Simulation summary

Na3Sn2ClF6 [R-3c], interstitial H, in the growth that favours it most
functional: r2SCAN with HSE06 band edges
formation energy with Fermi level at valence band top (charge +1): -0.46 eV
formation energy with Fermi level at valence band top (charge 0): 1.96 eV
formation energy with Fermi level at valence band top (charge -1): 4.52 eV

ordered AgIn0.5Ga0.5Te2 [#82], Ag_In
functional: r2SCAN+rVV10 with HSE06 band edges
remark: further charges may be stable
unpaired electrons (charge -1): 1
unpaired electrons (charge -2): 0.00